Compound  Symmetry  System  Theory  Surface energy γ [J/m2]
TlCu₃In₆SiTe₁₃  No. 1  (0 1 0) surface  r²SCAN  0.32